Simulation summary

| crystal | space group | theory | distance from sodium to the furthest atom in its first coordination sphere [angstrom] |
|---|---|---|---|
| NaIn$_{2}$I$_{3}$ | Immm | r2SCAN meta-GGA | 3.426 |